Simulation summary

r²SCAN+rVV10 with HSE06 band edges gives In2Se3-tet on MoSe2 (remark: this method failed a lab check: barrier for holes) a valence band discontinuity ΔEv (positive if higher in the bottom layer) of -0.127 eV.
r²SCAN predicts that NbS on AlGaN2(000-1) has a specific interfacial energy of 1.17 J m-2.
r²SCAN+rVV10 gives Pm-3m LaMg(100) on C2/m As2Te3(100) (remark: this method failed a lab check: work of separation) a W_sep of 3.12 J m-2.
r²SCAN+rVV10 predicts that P213 PtAl(100) on I-42d AgInS2(110) has a minimum atom–atom distance between film and substrate of 2.29 Å and an interfacial dipole of -0.75 eV.